DFT results

r2SCAN predicts that CoNi2Cu3Al6 (Pm) (+1.5% biaxial strain in the (001) plane) has a magnetic moment of 0.1 μB per atom.